Calculations on BiCdClS2 [Pnma] with r²SCAN+rVV10 yield a magnetization M of 0.00 μB per atom. Calculations on Ba3ClO2 [P-3m1] with r2SCAN yield a magnetization M of 0.00 μB per atom. Calculations on ordered AgIn0.5Al0.5Se2 [I-4] with HSE06+D3 yield a magnetization M of 0.00 μB per atom. Calculations on CGaTb3 [Pm-3m] with r2SCAN (remark: 4f moments left out) yield a magnetization M of 0.00 μB per atom. With r²SCAN+rVV10, we obtain for CdCu2S4Si [I-42m] a magnetization M of 0.00 μB per atom. With r²SCAN+rVV10, we obtain for La4Te7 [P-4b2] a magnetization M of 0.00 μB per atom. With PBEsol, we obtain for Mo3Nb4Ti [R-3m] a magnetization M of 0.00 μB per atom. With r2SCAN, we obtain for Al2Fe3Si3 [P-1] a magnetization M of 0.00 μB per atom. Calculations on Fe9Ta2Tm [R-3m] with r2SCAN (remark: 4f moments left out) yield a magnetization M of 1.53 μB per atom. With r2SCAN, we obtain for Lu2PtN2 [I4/mmm] a magnetization M of 0.00 μB per atom. Calculations on Cu4Nd3Si4 [Immm] with r2SCAN (remark: 4f moments left out) yield a magnetization M of 0.00 μB per atom. Calculations on N3Sr2Ta [C2/c] with r2SCAN yield a magnetization M of 0.00 μB per atom. Calculations on DyNiIn [P-62m] with r2SCAN (remark: 4f moments left out) yield a magnetization M of 0.00 μB per atom. With r2SCAN, we obtain for Be3CdS4 [R3m] a magnetization M of 0.00 μB per atom. With r2SCAN, we obtain for Au2PdY [P4/mmm] a magnetization M of 0.00 μB per atom. Calculations on AgPt2Se3 [P-3m1] with HSE06 yield a magnetization M of 0.00 μB per atom.